Simulation summary

Compound	Space group	Functional	Formation energy from the elements [eV/atom]	experiment
GeTe	Pnma	r²SCAN	-0.01	GeTe (R3m): formation enthalpy = -33.4 kJ/mol (298 K)
ScAgSe2	P-3m1, trigonal	r²SCANh	-1.34	-
La2O2Te	P-3m1, trigonal	r²SCAN+rVV10	-3.23	-
AlMg2AgTe4	I-42m, tetragonal	r²SCAN+rVV10	-0.71	-
stannite CuZn2GaSe4	I-42m	r²SCAN+rVV10	-0.69	-
ReW2Ti	Immm, orthorhombic	r²SCAN	-0.24	-
AlScCO	P6_3mc, hexagonal	HSE06	-1.85	-
IrTh3Te2	P4/mmm, tetragonal	r²SCAN	-0.97	-
BaSr2(PO4)2	R-3m	HSE06	-3.00	-
NiBaF4	Cmc2_1, orthorhombic	r²SCAN+U	-3.27	-
Zn3RuHo2	R-3m, rhombohedral	r²SCAN	-0.45	-
SrZnH4	I41/a	r²SCAN	-0.38	-
FeMnGe2	P2_1, monoclinic	r²SCAN	0.02	-
InCuSeS	I2_12_12_1, orthorhombic	HSE06	-0.61	-
Y2NiIn8	P4/mmm	r²SCAN	-0.44	-
BiLaCaSrO6	Pc, monoclinic	r²SCANh	-2.64	-
ScZr3N4	Cmmm	r²SCAN	-2.02	-
GaAl3N4	Pm	r²SCAN	-1.38	-
Ga2SiSe	I-42d, tetragonal	HSE06	-0.31	-
wurtzite GaN	P63mc	r²SCAN+rVV10	-0.71	formation enthalpy = -37.7 kcal/mol, or -0.817 eV/atom (N2 equilibrium pressure)
Ti2PbO6	Pbcn, orthorhombic	r²SCANh	-2.54	-
Ga2SrAs2	P2_1/c, monoclinic	r²SCAN+rVV10	-0.76	-
ZnPd5Sr4P6	Immm, orthorhombic	r²SCAN	-0.95	-
LaCuSbO	P4/nmm	r²SCAN	-1.84	-
HgGeSe	Cmme, orthorhombic	r²SCAN+rVV10	-0.07	-
ThGe2	Cmcm, orthorhombic	r²SCAN	-0.65	-
CrSbO4	Cmmm, orthorhombic	r²SCAN+U	-1.99	-
Hf4SiN2	Cmcm, orthorhombic	r²SCAN	-1.35	-
InTl2	Cmmm, orthorhombic	r²SCAN	0.03	-
HgNa2SiTe4	I-42m, tetragonal	r²SCAN	-0.53	-
NdSiBO5	P3_1, trigonal	r²SCAN	-3.22	-
GaBiTeO6	P-31c, trigonal	r²SCAN	-1.49	-